First-principles data

Q: What does transition-state theory on r²SCAN+rVV10 give for the reaction Ru(tmm)(CO)3 → C7H5O3Ru* + H* (by C-H scission; Ru(tmm)(CO)3 = tricarbonyl(trimethylenemethane)ruthenium) at a full inhibitor layer of butanethiol (bound by BuSH → C4H9S* + ½ H2; 5.7 per nm²), less one molecule per cell, on clean (0001) surface of ruthenium (1.57 nm² supercell, gas pressure 10 Pa) (remark: not checked against measurements; an unconfirmed saddle; with estimated vibrations)?
A: The Arrhenius activation energy at 250 °C, relative to the adsorbed state is 0.93 eV, the log₁₀ of the Arrhenius prefactor for the surface reaction starting from the adsorbed state, in s⁻¹, at 250 °C is 12.5, the base-10 logarithm of the unimolecular rate constant from the adsorbed state in s⁻¹ at 250 °C is 3.5, the common logarithm of the rate coefficient for the reverse process (per second) at 250 °C is 4.9 and the log10 of the reactive sticking coefficient at 250 °C is -10.2.

Task: estimate the transition-state theory on r²SCAN+rVV10 result for the reaction MoO2(acac)2 → C10H13MoO6* + H* (by C-H scission; MoO2(acac)2 = bis(acetylacetonato)dioxomolybdenum) at a full inhibitor layer of aniline (bound by aniline → C6H6N* + ½ H2; 2.0 per nm²), less one molecule per cell, on clean (110) surface of tungsten (1.48 nm² supercell, gas pressure 10 Pa) (remark: not checked against measurements; with estimated vibrations).
Answer: Arrhenius activation energy at 250 °C, relative to the adsorbed state 0.25 eV, log₁₀ of the Arrhenius prefactor for the surface reaction starting from the adsorbed state, in s⁻¹, at 250 °C 13.1, base-10 logarithm of the unimolecular rate constant from the adsorbed state in s⁻¹ at 250 °C 10.6, common logarithm of the rate coefficient for the reverse process (per second) at 250 °C 4.1 and log10 of the reactive sticking coefficient at 250 °C 0.0

Task: estimate the transition-state theory on rev-vdW-DF2//r²SCAN+rVV10 result for the reaction Mo(CO)6 → Mo(CO)5* + CO at a full inhibitor layer of butylamine (bound by BuNH2 + OH* → C4H10N* + H2O; 3.6 per nm²), less one molecule per cell, on amorphous Al2O3 with 7.2 OH per nm² (1.11 nm² cell, gas at 10 Pa) (remark: not checked against measurements; an unconfirmed saddle; one patch of a glass that a learned potential made; the slab has a lower form; with estimated vibrations).
Answer: Arrhenius activation energy at 250 °C, relative to the adsorbed state 1.12 eV, base-10 logarithm of the unimolecular rate constant from the adsorbed state in s⁻¹ at 250 °C 1.6, common logarithm of the rate coefficient for the reverse process (per second) at 250 °C 12.8 and log10 of the reactive sticking coefficient at 250 °C -10.9

Task: estimate the transition-state theory on rev-vdW-DF2//r²SCAN+rVV10 result for the reaction O-H* + HfCp(OMe)3 → O-Hf(C5H5)(OMe)2* + MeOH (HfCp(OMe)3 = (cyclopentadienyl)trimethoxohafnium) on amorphous SiO₂ surface with an OH density of 4.1 nm⁻² (1.45 nm² supercell, gas pressure 10 Pa) (remark: this method missed its lab check on sticking probabilities; one patch of a glass that a learned potential made; the slab has a lower form).
Answer: Arrhenius activation energy at 250 °C, relative to the adsorbed state 0.27 eV, base-10 logarithm of the unimolecular rate constant from the adsorbed state in s⁻¹ at 250 °C 9.9, common logarithm of the rate coefficient for the reverse process (per second) at 250 °C 7.4 and log10 of the reactive sticking coefficient at 250 °C -0.3

Q: What does transition-state theory on r²SCAN+rVV10 give for the reaction HfCpCl3 → HfCl3* + C5H5* (HfCpCl3 = trichloro(cyclopentadienyl)hafnium) at a full inhibitor layer of acetylacetone (enol) (bound by Hacac → C5H7O2* + ½ H2; 2.7 per nm²) on clean (111) surface of copper (1.48 nm² supercell, gas pressure 10 Pa) (remark: not checked against measurements; from a constrained structure, not a true saddle; the inhibitors move aside, over an unknown barrier; with estimated vibrations)?
A: The Arrhenius activation energy at 250 °C, relative to the adsorbed state is 0.90 eV, the log₁₀ of the Arrhenius prefactor for the surface reaction starting from the adsorbed state, in s⁻¹, at 250 °C is 13.1, the base-10 logarithm of the unimolecular rate constant from the adsorbed state in s⁻¹ at 250 °C is 4.5 and the log10 of the forward rate per site in s⁻¹ at 250 °C, ignoring the reverse reaction is -1.2.

Q: What does transition-state theory on r²SCAN+rVV10 give for the reaction WF6 → WF5* + F* at a full inhibitor layer of acetic acid (bound by AcOH + NH2* → C2H3O2* + NH3; 4.3 per nm²), less one molecule per cell, on a-Si₃N₄ with 4.3 NH₂/nm² and 4.3 NH/nm² (1.16 nm² supercell, gas pressure 10 Pa) (remark: not checked against measurements; its edge-sharing tetrahedra may be unusually reactive; one patch of a glass that a learned potential made; the slab has a lower form; with estimated vibrations)?
A: The Arrhenius activation energy at 400 °C, relative to the adsorbed state is 0.70 eV, the log₁₀ of the Arrhenius prefactor for the surface reaction starting from the adsorbed state, in s⁻¹, at 400 °C is 12.8, the base-10 logarithm of the unimolecular rate constant from the adsorbed state in s⁻¹ at 400 °C is 7.5, the common logarithm of the rate coefficient for the reverse process (per second) at 400 °C is 4.6 and the log10 of the forward rate per site in s⁻¹ at 400 °C, ignoring the reverse reaction is 0.3.

Task: estimate the transition-state theory on r²SCAN+rVV10 result for the reaction O-H* + MoCl5 → O-MoCl4* + HCl at a full inhibitor layer of acetic acid (bound by AcOH + OH* → C2H3O2* + H2O; 3.9 per nm²), less one molecule per cell, on amorphous Ta₂O₅ surface with an OH density of 4.7 nm⁻² (1.27 nm² supercell, gas pressure 10 Pa) (remark: not checked against measurements; one patch of a glass that a learned potential made; the slab has a lower form; with estimated vibrations).
Answer: Arrhenius activation energy at 400 °C, relative to the adsorbed state 1.16 eV, log₁₀ of the Arrhenius prefactor for the surface reaction starting from the adsorbed state, in s⁻¹, at 400 °C 13.2, base-10 logarithm of the unimolecular rate constant from the adsorbed state in s⁻¹ at 400 °C 4.5, common logarithm of the rate coefficient for the reverse process (per second) at 400 °C 6.9 and log10 of the reactive sticking coefficient at 400 °C -0.2

Task: estimate the transition-state theory on rev-vdW-DF2//r²SCAN+rVV10 result for the reaction Hf(NMe2)4 → HfC8H24N4(H)* (in which the surface's O-H bond parts, with what it took from the surface in brackets; Hf(NMe2)4 = tetrakis(dimethylamido)hafnium) at a full inhibitor layer of hexanethiol (bound by HexSH + OH* → C6H13S* + H2O; 4.2 per nm²) on amorphous HfO2 with 6.7 OH per nm² (1.19 nm² cell, gas at 10 Pa) (remark: not checked against measurements; one patch of a glass that a learned potential made; with estimated vibrations).
Answer: Arrhenius activation energy at 250 °C, relative to the adsorbed state 2.04 eV, base-10 logarithm of the unimolecular rate constant from the adsorbed state in s⁻¹ at 250 °C -12.4 and log10 of the forward rate per site in s⁻¹ at 250 °C, ignoring the reverse reaction -22.5

Task: estimate the transition-state theory on r²SCAN+rVV10 result for the reaction RuCp2 → C10H9Ru* + H* (by C-H scission, on the surface's metal atoms; RuCp2 = bis(cyclopentadienyl)ruthenium) at a full inhibitor layer of aniline (bound by aniline → C6H6N* + ½ H2; 4.5 per nm²) on bare TiN(100) surface (1.78 nm² supercell, gas pressure 10 Pa) (remark: not checked against measurements; from a constrained structure, not a true saddle; its electronic state is in doubt; with estimated vibrations).
Answer: Arrhenius activation energy at 250 °C, relative to the adsorbed state 3.69 eV, log₁₀ of the Arrhenius prefactor for the surface reaction starting from the adsorbed state, in s⁻¹, at 250 °C 12.8 and base-10 logarithm of the unimolecular rate constant from the adsorbed state in s⁻¹ at 250 °C -22.8

Q: What does transition-state theory on ωB97M-V//r²SCAN+rVV10 give for the reaction N-H* + SiMe2(NMe2)2 → N-SiMe2(NMe2)* + HNMe2 (SiMe2(NMe2)2 = bis(dimethylamino)dimethylsilane) on AlN(0001) with 75% of the surface Al atoms bearing NH₂ and 25% bearing NH₃ (1.00 nm² supercell, gas pressure 10 Pa) (remark: r2SCAN+rVV10 missed its lab check on sticking probabilities; the polar slab has an unscreened field)?
A: The Arrhenius activation energy at 250 °C, relative to the adsorbed state is 2.57 eV, the base-10 logarithm of the unimolecular rate constant from the adsorbed state in s⁻¹ at 250 °C is -15.8 and the log10 of the reactive sticking coefficient at 250 °C is -28.0.

Q: What does transition-state theory on r²SCAN+rVV10 give for the reaction EtOH → OEt* + H* (by O-H scission; EtOH = ethanol) on bare Co(0001) (0.84 nm² cell, gas at 10 Pa) (remark: this method missed its lab check on sticking probabilities; with estimated vibrations)?
A: The Arrhenius activation energy at 250 °C, relative to the adsorbed state is 0.72 eV, the log₁₀ of the Arrhenius prefactor for the surface reaction starting from the adsorbed state, in s⁻¹, at 250 °C is 12.8, the base-10 logarithm of the unimolecular rate constant from the adsorbed state in s⁻¹ at 250 °C is 5.9, the common logarithm of the rate coefficient for the reverse process (per second) at 250 °C is -2.8 and the log10 of the reactive sticking coefficient at 250 °C is -3.7.

Task: estimate the transition-state theory on optB88-vdW//r²SCAN+rVV10 result for the reaction O-H* + Hf(NMe2)4 → O-Hf(NMe2)3* + HNMe2 (Hf(NMe2)4 = tetrakis(dimethylamido)hafnium) at a full inhibitor layer of 3-hexyne (bound by hexyne + H* → C6H11*; 2.7 per nm²) on amorphous TiO₂ surface with an OH density of 4.1 nm⁻² (1.46 nm² supercell, gas pressure 10 Pa) (remark: not checked against measurements; an unconfirmed saddle; one patch of a glass that a learned potential made; with estimated vibrations).
Answer: Arrhenius activation energy at 250 °C, relative to the adsorbed state 0.94 eV, base-10 logarithm of the unimolecular rate constant from the adsorbed state in s⁻¹ at 250 °C -0.4 and log10 of the reactive sticking coefficient at 250 °C -11.5